| formula | system | theory | remark | result |
|---|---|---|---|---|
| aqueous Sn-O scission with HF as the etching species (Sn(OH)3-OSn(OH)3 cluster for SnO2) | microsolvated by 2 extra waters, 1 mol/L etchant, metal binds the entering ligand first | PBE0-D3(BJ)/SMD//B3LYP-D4 | this method missed its lab check; includes the metal's uptake of water; the metal may hold too few waters; forms with a further bridge, which can be much lower, were left out | Gibbs free energy of the reactant complex relative to the separated reactants at 25 °C -26.5 kJ/mol; Gibbs energy of activation for TS1 measured from the separated reactants (Sn-F formation and H transfer, 25 °C) -20.6 kJ/mol; Gibbs free energy change from the separated reactants to the bond-intact intermediate bearing a new non-water ligand on the metal center at 25 °C -81.2 kJ/mol; Gibbs energy of the Sn–O cleavage transition state (TS2) at 25 °C measured from the reactants at infinite separation -41.7 kJ/mol; Gibbs free energy change from the separated reactants to the product complex at 25 °C -49.2 kJ/mol |
| aqueous oxidation of the Si-Si bond of SiH2(OH)-SiH2CH3 (a cluster model of carbon-doped silicon) by HO2⁻ | extra explicit H2O: 3, etchant: 1 mol/L, reaction type: multistep oxidation | DLPNO-CCSD(T)/CBS//B3LYP-D4 plus ωB97M-V/SMD solvation | this method missed its lab check | Gibbs free energy of the reactant complex relative to the separated reactants at 25 °C -8.5 kJ/mol; G_rel of the 1st TS (forming Si–O bond, 25 °C, zero at separated reactants) 24.1 kJ/mol; Gibbs free energy of the intermediate (adduct) relative to the separated reactants at 25 °C 5.0 kJ/mol; Gibbs free energy change from the separate reactants to transition state 2 (Si–O bond formation, Si–Si and O–O bond rupture, H transfer) at 25 °C 20.5 kJ/mol; Gibbs free energy change from the separated reactants to the product complex at 25 °C -568.5 kJ/mol |
| splitting of GeH2(SiH3)-OH (SiGe model cluster) at the Ge–O bond by H2O2 (its O–O bond remaining unbroken) under aqueous conditions | 3 added explicit waters, c(etchant) = 1 mol/L, along the associative path | ωB97M-V/C-PCM//B3LYP-D4 | this method missed its lab check | Gibbs free energy of the reactant complex relative to the separated reactants at 25 °C 19.6 kJ/mol; ΔG‡(TS1) relative to separated reactants (Ge–O formation + 2 H transfers, 25 °C) 94.8 kJ/mol; Gibbs free energy of the intermediate (adduct) relative to the separated reactants at 25 °C 93.7 kJ/mol; ΔG‡ of TS2 (Ge–O scission with 2 H transfers, 25 °C) measured from the separated reactants 96.3 kJ/mol; Gibbs free energy change from the separated reactants to the product complex at 25 °C 22.4 kJ/mol |
| Si–Si bond rupture on H₂O attack in aqueous medium (silicon represented by the cluster SiH2(OH)–SiH2SiH3) | direct pathway with no adduct intermediate, in pure water, 3 extra water molecules treated explicitly | ωB97M-V/SMD//B3LYP-D4 | this method missed its lab check | Gibbs free energy of the reactant complex relative to the separated reactants at 25 °C 15.3 kJ/mol; Gibbs free energy of TS1 (Si–O formation, Si–Si cleavage and H transfer) relative to the separated reactants at 25 °C 91.0 kJ/mol; Gibbs free energy of the intermediate (bond cleaved, new group on the central atom) relative to the separated reactants at 25 °C 68.0 kJ/mol; relative Gibbs energy of TS2 (2 H transfers, 25 °C, separated reactants = 0) 73.2 kJ/mol; Gibbs free energy change from the separated reactants to the product complex at 25 °C -86.8 kJ/mol |
| aqueous cleavage of the Si-O bond of Si(OH)3-OH by OH⁻ | 3 added explicit waters, c(etchant) = 1 mol/L, along the associative path | PBE0-D3(BJ)/SMD//B3LYP-D4 | this method missed its lab check | Gibbs free energy of the reactant complex relative to the separated reactants at 25 °C -9.0 kJ/mol; G_rel of the 1st TS (forming Si–O bond, 25 °C, zero at separated reactants) 45.2 kJ/mol; Gibbs free energy of the intermediate (adduct) relative to the separated reactants at 25 °C 18.8 kJ/mol; Gibbs energy of the Si–O cleavage transition state (TS2) at 25 °C measured from the reactants at infinite separation 41.9 kJ/mol; Gibbs free energy change from the separated reactants to the product complex at 25 °C -13.9 kJ/mol |
| nucleophilic cleavage by F⁻ of the Si–N bond in the Si(NH2)(OH)2-N(SiH3)2 cluster model of Si3N4 in aqueous media | 3 added explicit waters, c(etchant) = 1 mol/L, along the associative path | r2SCAN-D4/SMD//B3LYP-D4 | this method missed its lab check | Gibbs free energy of the reactant complex relative to the separated reactants at 25 °C 6.4 kJ/mol; G_rel of the 1st TS (forming Si–F bond, 25 °C, zero at separated reactants) 36.8 kJ/mol; Gibbs free energy of the intermediate (adduct) relative to the separated reactants at 25 °C 25.5 kJ/mol; Gibbs energy of the Si–N cleavage transition state (TS2) at 25 °C measured from the reactants at infinite separation 66.8 kJ/mol; Gibbs free energy change from the separated reactants to the product complex at 25 °C -21.6 kJ/mol |
| the aqueous oxidation of the Si-C bond of Si(OH)3-CH3 (a cluster model of a low-k organosilicate) by H2O2 with F⁻ | 3 further explicit waters, etchant at 1 mol/L, its parts already together, multistep oxidation | r2SCAN-D4/SMD//B3LYP-D4 | this method missed its lab check | Gibbs free energy of the reactant complex relative to the separated reactants at 25 °C -0.3 kJ/mol; Gibbs energy of activation for TS1 measured from the separated reactants (Si-O formation and H transfer, 25 °C) 69.1 kJ/mol; Gibbs free energy of the intermediate (adduct) relative to the separated reactants at 25 °C 57.1 kJ/mol; Gibbs energy of the second transition state relative to the separated reactants (C-O forms, Si-C breaks, O-O breaks and H transfer, 25 °C) 105.4 kJ/mol; Gibbs free energy change from the separated reactants to the product complex at 25 °C -326.6 kJ/mol |
| the aqueous cleavage of the Zn-O bond of Zn(OH)(H2O)2-OIn(OH)2(H2O) (a cluster model of an oxide of In, Ga, Zn or Sn, such as IGZO or ITO) by HF2⁻ | 3 further explicit waters, etchant at 1 mol/L, a path on which the metal first binds the new group | PBE0-D3(BJ)/SMD//B3LYP-D4 | this method missed its lab check; includes the metal's uptake of water; the metal may hold too few waters; forms with a further bridge, which can be much lower, were left out | Gibbs free energy of the reactant complex relative to the separated reactants at 25 °C -17.7 kJ/mol; G_rel of the 1st TS (forming Zn–F bond, 25 °C, zero at separated reactants) 9.4 kJ/mol; relative Gibbs energy of intermediate 1 (bond intact, new group other than H2O on the metal center, 25 °C, separated reactants = 0) -34.4 kJ/mol; ΔG‡(TS2) with respect to the separated reactants for Zn–F bond formation at 25 °C -13.3 kJ/mol; free energy of intermediate 2, with the bond unbroken and a new non-aqua ligand on the metal centre, relative to the isolated reactants at 25 °C -26.6 kJ/mol; ΔG(TS3, Zn–O cleavage) vs. separated reactants at 25 °C 5.7 kJ/mol |
| Si-Cl bond scission (SiO2 with Cl residue, cluster model: Si(OSiH3)2(OH)-Cl, etchant: HF2⁻, solvent: water) | reactants plus 3 explicit H2O, etchant conc. 1 M, direct non-adduct route | r2SCAN-D4/SMD//B3LYP-D4 | this method missed its lab check | Gibbs free energy of the reactant complex relative to the separated reactants at 25 °C 12.2 kJ/mol; Gibbs free energy of the transition state (Si–F formation, Si–Cl cleavage) relative to the separated reactants at 25 °C 35.4 kJ/mol; Gibbs free energy change from the separated reactants to the product complex at 25 °C -56.2 kJ/mol |
| aqueous Si-O scission with H2SO4 as the etching species (Si(OSiH3)2(OH)-OSiH3 cluster for SiO2) | 1 M pre-complexed etchant, +3 explicit H2O, associative route | ωB97M-V/C-PCM//B3LYP-D4 | this method missed its lab check | Gibbs free energy of the reactant complex relative to the separated reactants at 25 °C 21.3 kJ/mol; Gibbs energy of activation for TS1 measured from the separated reactants (Si-O formation and H transfer, 25 °C) 58.4 kJ/mol; Gibbs free energy of the intermediate (adduct) relative to the separated reactants at 25 °C 68.3 kJ/mol; Gibbs free energy change from the separated reactants to the product complex at 25 °C 42.1 kJ/mol |
| aqueous cleavage of the Si-Si bond of SiH(OH)-SiH2 in the ring SiH(OH)(SiH2)3 (a cluster model of amorphous silicon) by water | direct pathway with no adduct intermediate, in pure water, 3 extra water molecules treated explicitly | ωB97M-V/SMD//B3LYP-D4 | this method missed its lab check | Gibbs free energy of the reactant complex relative to the separated reactants at 25 °C 16.9 kJ/mol; Gibbs free energy of TS1 (Si–O formation, Si–Si cleavage and H transfer) relative to the separated reactants at 25 °C 63.0 kJ/mol; Gibbs free energy of the intermediate (bond cleaved, new group on the central atom) relative to the separated reactants at 25 °C 25.5 kJ/mol; relative Gibbs energy of TS2 (2 H transfers, 25 °C, separated reactants = 0) 27.1 kJ/mol; Gibbs free energy change from the separated reactants to the product complex at 25 °C -127.8 kJ/mol |
| the aqueous oxidation of the Ge-Si bond of Ge(GeH3)2(OH)-SiH3 (a cluster model of SiGe) by peracetic acid | 3 further explicit waters, etchant at 1 mol/L, multistep oxidation | ωB97M-V/C-PCM//B3LYP-D4 | this method missed its lab check | Gibbs free energy of the reactant complex relative to the separated reactants at 25 °C 24.8 kJ/mol; free energy of the intermediate before bond cleavage with respect to the isolated reactants at 25 °C 57.0 kJ/mol; Gibbs energy of the second transition state relative to the separated reactants (Ge-O forms, Ge-Si breaks and O-O breaks, 25 °C) 72.4 kJ/mol; Gibbs free energy change from the separated reactants to the product complex at 25 °C -423.1 kJ/mol |
| aqueous cleavage of the Si-H bond of Si(OSiH3)3-H (a cluster model of silicon's native oxide) by F⁻ | 3 added explicit waters, c(etchant) = 1 mol/L, along the associative path | LC-ωPBE-D3(BJ)/SMD//B3LYP-D4 | this method missed its lab check | Gibbs free energy of the reactant complex relative to the separated reactants at 25 °C 50.7 kJ/mol; Gibbs free energy of the intermediate (adduct) relative to the separated reactants at 25 °C 38.0 kJ/mol; Gibbs energy of the second transition state relative to the separated reactants (Si-O forms, Si-H breaks and 2 H transfers, 25 °C) 85.4 kJ/mol; Gibbs free energy change from the separated reactants to the product complex at 25 °C -45.9 kJ/mol |
| cleavage of the Zr–O bond by aqueous HF2⁻ in the ZrF3-OZr(OH)3 cluster model of ZrO2 | microsolvated by 3 extra waters, 1 mol/L etchant, metal binds the entering ligand first | ωB97M-V/C-PCM//B3LYP-D4 | this method missed its lab check; includes the metal's uptake of water; the metal may hold too few waters; forms with a further bridge, which can be much lower, were left out | Gibbs free energy of the reactant complex relative to the separated reactants at 25 °C -118.9 kJ/mol; Gibbs energy of activation for TS1 measured from the separated reactants (Zr-F formation and H transfer, 25 °C) -115.3 kJ/mol; relative Gibbs energy of intermediate 1 (bond intact, new group other than H2O on the metal center, 25 °C, separated reactants = 0) -194.5 kJ/mol; ΔG(TS2, Zr–F formation + H transfer) vs. separated reactants at 25 °C -143.8 kJ/mol; free energy of intermediate 2, with the bond unbroken and a new non-aqua ligand on the metal centre, relative to the isolated reactants at 25 °C -222.6 kJ/mol; ΔG(separated reactants → TS3) at 25 °C with 2 H transfers in TS3 -189.6 kJ/mol |
| acid attack by H3O⁺ on the phosphosilicate glass (PSG) model cluster PO(OH)2-OPO(OH)2 in water with hydrolysis of the P–O bond | 3 added explicit waters, c(etchant) = 1 mol/L, along the associative path | DLPNO-CCSD(T)/CBS//B3LYP-D4 plus ωB97M-V/SMD solvation | this method missed its lab check; probably too high, as the hydronium must stay beside the bond | Gibbs free energy of the reactant complex relative to the separated reactants at 25 °C -4.2 kJ/mol; Gibbs free energy of the intermediate (adduct) relative to the separated reactants at 25 °C 78.5 kJ/mol; ΔG‡ of TS2 (P–O scission with 3 H transfers, 25 °C) measured from the separated reactants 85.7 kJ/mol; Gibbs free energy change from the separated reactants to the product complex at 25 °C -17.2 kJ/mol |
| aqueous oxidation of the Si-Si bond of Si(OSiH3)2(SiH3)-SiH3 (a cluster model of silicon under its native oxide) by H2O2 | extra explicit H2O: 3, etchant: 1 mol/L, reaction type: multistep oxidation | ωB97M-V/C-PCM//B3LYP-D4 | this method missed its lab check | Gibbs free energy of the reactant complex relative to the separated reactants at 25 °C 33.0 kJ/mol; Gibbs free energy of the intermediate (adduct) relative to the separated reactants at 25 °C 79.5 kJ/mol; Gibbs free energy change from the separate reactants to transition state 2 (Si–O bond formation, Si–Si and O–O bond rupture, H transfer) at 25 °C 113.1 kJ/mol; Gibbs free energy change from the separated reactants to the product complex at 25 °C -515.7 kJ/mol |
| aq. HO2⁻ oxidation of Si(OH)3-SiH3 (Si-Si bond, Si cluster model) | extra explicit H2O: 2, etchant: 1 mol/L, reaction type: multistep oxidation | ωB97M-V/C-PCM//B3LYP-D4 | this method missed its lab check | Gibbs free energy of the reactant complex relative to the separated reactants at 25 °C -17.1 kJ/mol; G_rel of the 1st TS (forming Si–O bond, 25 °C, zero at separated reactants) 7.3 kJ/mol; Gibbs free energy of the intermediate (adduct) relative to the separated reactants at 25 °C -8.8 kJ/mol; Gibbs free energy change from the separate reactants to transition state 2 (Si–O bond formation, Si–Si and O–O bond rupture, H transfer) at 25 °C 11.3 kJ/mol; Gibbs free energy change from the separated reactants to the product complex at 25 °C -561.6 kJ/mol |
| acidic In–Sb hydrolysis (cluster: In(OH)2(H2O)-SbH2, model for: InSb, etchant: aq. H3O⁺) | microsolvated by 3 additional H2O, c(etchant) = 1 mol/L, bond hydrolysis | ωB97M-V/C-PCM//B3LYP-D4 | this method missed its lab check; includes the metal's uptake of water; the metal may hold too few waters | Gibbs free energy of the reactant complex relative to the separated reactants at 25 °C -36.6 kJ/mol; Gibbs energy of the first transition state relative to the separated reactants (3 H transfers, 25 °C) 90.5 kJ/mol; relative Gibbs free energy of the intermediate at 25 °C (bond not yet cleaved, nothing new on the metal centre apart from water, separated reactants = 0) 57.1 kJ/mol; Gibbs energy of the In–Sb cleavage transition state (TS2) at 25 °C measured from the reactants at infinite separation 74.7 kJ/mol; Gibbs free energy change from the separated reactants to the product complex at 25 °C 47.3 kJ/mol |
| hydrolysis of the Ge–Si bond in the SiGe cluster model GeHF2-SiH3 by H2O in aqueous solution | neat H₂O, associative path, 3 added explicit H₂O | ωB97M-V/SMD//B3LYP-D4 | this method missed its lab check | Gibbs free energy of the reactant complex relative to the separated reactants at 25 °C 15.3 kJ/mol; Gibbs energy of activation for TS1 measured from the separated reactants (Ge-O formation and H transfer, 25 °C) 64.6 kJ/mol; Gibbs free energy of the intermediate (adduct) relative to the separated reactants at 25 °C 33.9 kJ/mol; Gibbs free energy of TS2 (Ge–Si bond cleavage with H transfer) relative to the separated reactants at 25 °C 165.8 kJ/mol; Gibbs free energy change from the separated reactants to the product complex at 25 °C -5.6 kJ/mol |
| aqueous cleavage of the Si-N bond of Si(NH2)3-N(SiH3)2 (a cluster model of silicon nitride) by water (helped by NH4⁺) | 3 added explicit waters, c(etchant) = 1 mol/L, along the associative path | ωB97M-V/SMD//B3LYP-D4 | this method missed its lab check | Gibbs free energy of the reactant complex relative to the separated reactants at 25 °C 19.5 kJ/mol; Gibbs energy of activation for TS1 measured from the separated reactants (Si-O formation and H transfer, 25 °C) 44.6 kJ/mol; ΔG(INT1, adduct) at 25 °C relative to separated reactants -1.2 kJ/mol; Gibbs free energy of the second transition state (H transfer) relative to the separated reactants at 25 °C 7.2 kJ/mol; Gibbs energy ΔG of the 2nd intermediate (addition complex) relative to the infinitely separated reactants at 25 °C -26.6 kJ/mol; free energy of the Si–O bond-forming transition state TS3 relative to the isolated reactants at 25 °C 17.8 kJ/mol |
| Ge-Si bond oxidation in an aqueous medium with HOCl as the oxidizing agent (SiGe represented by a GeH2(SiH3)-SiH3 cluster) | one-step oxidation pathway at c_etchant = 1 M, model with 3 additional explicit H₂O | LC-ωPBE-D3(BJ)/SMD//B3LYP-D4 | this method missed its lab check | Gibbs free energy of the reactant complex relative to the separated reactants at 25 °C 28.9 kJ/mol; Gibbs energy of the transition state relative to the separated reactants (Ge-O forms, Si-O forms, Ge-Si breaks, O-Cl breaks and H transfer, 25 °C) 118.5 kJ/mol; Gibbs free energy change from the separated reactants to the product complex at 25 °C -331.9 kJ/mol |
| the aqueous cleavage of the Si-C bond of SiF-CH2 at a corner of the cage Si4(CH2)6, whose other corners bear H (a cluster model of SiC) by HF | 3 further explicit waters, etchant at 1 mol/L, associative path | LC-ωPBE-D3(BJ)/SMD//B3LYP-D4 | this method missed its lab check | Gibbs free energy of the reactant complex relative to the separated reactants at 25 °C 29.9 kJ/mol; Gibbs free energy of the intermediate (adduct) relative to the separated reactants at 25 °C 133.8 kJ/mol; TS2 free energy relative to the reactants at infinite separation (Si-C breaking, transfer of 2 H, T = 25 °C) 185.7 kJ/mol; Gibbs free energy change from the separated reactants to the product complex at 25 °C -50.5 kJ/mol |
| aqueous cleavage of the In-N bond of [In(OH)3-NH2]⁻ (a cluster model of InN in an alkali) by water | hydrolysis in pure H₂O, 3 explicit waters in addition to the reactants | r2SCAN-D4/SMD//B3LYP-D4 | this method missed its lab check; includes the metal's uptake of water; the metal may hold too few waters | Gibbs free energy of the reactant complex relative to the separated reactants at 25 °C -71.8 kJ/mol; Gibbs energy of the activated complex for indium–nitrogen bond rupture minus that of the isolated reactants at 25 °C -39.9 kJ/mol; Gibbs free energy change from the separated reactants to the product complex at 25 °C -45.7 kJ/mol |
| aqueous cleavage of the B-O bond of B(OH)2-OSi(OH)3 (a cluster model of borosilicate glass) by HF with acetic acid | 1 M pre-complexed etchant, +3 explicit H2O, associative route | PBE0-D3(BJ)/SMD//B3LYP-D4 | this method missed its lab check | Gibbs free energy of the reactant complex relative to the separated reactants at 25 °C 8.8 kJ/mol; G_rel of the 1st TS (forming B–F bond, 25 °C, zero at separated reactants) 40.6 kJ/mol; ΔG(INT1, adduct) at 25 °C relative to separated reactants 19.9 kJ/mol; Gibbs energy ΔG of the 2nd intermediate (addition complex) relative to the infinitely separated reactants at 25 °C 5.1 kJ/mol; ΔG(separated reactants → TS3) at 25 °C with 2 H transfers in TS3 18.2 kJ/mol; free energy of adduct intermediate IM3 with respect to the isolated reactants at 25 °C 24.5 kJ/mol |